Calculated properties

(111) face of TiN with a complete NH adlayer in the bulk-continuation nitrogen sites, reaction N-H* + SiMe3(NMe2) → N-SiMe3* + HNMe2 (SiMe3(NMe2) = (dimethylamino)trimethylsilane), simulation cell cross-section 0.93 nm² by rev-vdW-DF2//r²SCAN+rVV10 (remark: not checked against measurements) → reaction energy from the separated reactants to the adsorbed products -0.69 eV, ΔE_rxn (separated reactants → separated products) -0.27 eV, by-product desorption energy 0.42 eV
clean (110) surface of molybdenum, reaction Al(iBu)3 → C12H26Al* + H* (by C-H scission; Al(iBu)3 = triisobutylaluminium), simulation cell cross-section 1.54 nm² by rev-vdW-DF2//r²SCAN+rVV10 (remark: not checked against measurements) → ΔE_r for forming the adsorbed products from the non-interacting reactants, with the surface annealed -2.89 eV
transformation of surface-bound MoO2(NH2)Br into surface-bound MoO2(HBr)(NH) on the Mo/N-terminated (001) facet of β-phase Mo2N by r²SCAN+rVV10//rev-vdW-DF2 (remark: this method puts whole depositions too far uphill) → surface reaction energy ΔE, each adsorbate in its own cell 2.97 eV
surface reaction HCOOH(ads) → HCOO(ads) + H(ads) on Ru(0001) precovered with 1.3 ethylcyclopentadienyl groups per nm², cell cross-section 1.59 nm^2 by optB88-vdW//rev-vdW-DF2 (remark: not checked against measurements) → surface reaction energy ΔE, each adsorbate in its own cell -1.18 eV
CCCH2O* dissociation to CH2CC* + O* at the (111) surface of copper by optB88-vdW//rev-vdW-DF2 (remark: not checked against measurements) → surface reaction energy ΔE, each adsorbate in its own cell 0.23 eV
CH4(ads) → CH3(ads) + H(ads) on hexagonal MoSi2(10-11) (Si termination) by rev-vdW-DF2 (remark: not checked against measurements) → surface reaction energy ΔE, each adsorbate in its own cell -0.31 eV
reaction IrCp(CO)2* → Ir(CO)2* + (Cp)* on Al/Ir-terminated IrAl(110) by rev-vdW-DF2 (remark: this method puts whole depositions too far uphill) → surface reaction energy ΔE, each adsorbate in its own cell -0.11 eV
decomposition of adsorbed CH2CH to adsorbed CH2 and adsorbed CH on Al-terminated θ-CuAl2(001) by RPBE//rev-vdW-DF2 (remark: not checked against measurements) → surface reaction energy ΔE, each adsorbate in its own cell -0.37 eV
the reaction SiI2CH2CHCH2* → SiICH2CHCH2* + I* on Si-terminated CoSi2(111) by rev-vdW-DF2 (remark: not checked against measurements) → surface reaction energy ΔE, each adsorbate in its own cell -0.26 eV
surface decomposition of CH3CHCH2* to CH3CHCH* + H* on the Si termination of tetragonal-phase WSi2(112) by RPBE//rev-vdW-DF2 (remark: not checked against measurements) → surface reaction energy ΔE, each adsorbate in its own cell -0.28 eV
otherwise clean Ge(001)-2×1, strained by −1.5% in its plane, reaction PH2* → PH* + H* (decomposition of an adsorbed fragment; the group's H moves to a surface Ge atom that is two bonds from its site, and its P atom bonds to a surface Ge atom that is two bonds from its site) at the two atoms of one dimer (Ge-PH2 and Ge-H), 2.48 nm² cell by r²SCAN+rVV10 (remark: not checked against measurements; a state with two lone dangling bonds may have a lower, spin-polarized form) → reaction energy, E(products) − E(reactants) 0.41 eV
CCHCHCHCCH2CH2CO* dissociation to CCHCHCHCCHCH2CO* + H* at the (111) surface of rhodium by r²SCAN+rVV10//rev-vdW-DF2 (remark: not checked against measurements; the slab's lower magnetic state isn't used) → surface reaction energy ΔE, each adsorbate in its own cell -0.17 eV
cyclo[CH(SiH3)CHCHCHCH]* ⟶ (Cp)* + SiH3* on TaSi2(10-12) with Si termination by optB88-vdW//rev-vdW-DF2 (remark: not checked against measurements; an adsorbed state has a lower form, perhaps behind a barrier) → surface reaction energy ΔE, each adsorbate in its own cell -0.49 eV
surface decomposition of CH3NH2* to CH2NH2* + H* on the Al termination of Al3Ta(110) by optB88-vdW//rev-vdW-DF2 (remark: not checked against measurements) → surface reaction energy ΔE, each adsorbate in its own cell 0.38 eV
PtSi(011) surface reaction cyclo[C(CH3)(SiH3)CHCHCHCH]* → cyclo[C(CH3)(SiH2)CHCHCHCH]* + H* (silicon termination, unit cell with b < a < c) by RPBE//rev-vdW-DF2 (remark: not checked against measurements) → surface reaction energy ΔE, each adsorbate in its own cell -1.15 eV
amorphous Si3N4 with 4.3 NH2 and 4.3 NH per nm², carrying the product of N-H* + Mo(NMe2)4 → N-Mo(NMe2)3* + HNMe2, reaction Mo(NMe2)3* + H2 → MoH(NMe2)2* + HNMe2, simulation cell cross-section 1.16 nm² by ωB97M-V//r²SCAN+rVV10 (remark: not checked against measurements; a structure isn't fully relaxed; its edge-sharing tetrahedra may be unusually reactive; one patch of a glass that a learned potential made; the reference surface relaxed to a lower form; the slab has a lower form) → reaction energy from the separated reactants to the adsorbed products 0.16 eV, ΔE_rxn (separated reactants → separated products) 0.82 eV, by-product desorption energy 0.66 eV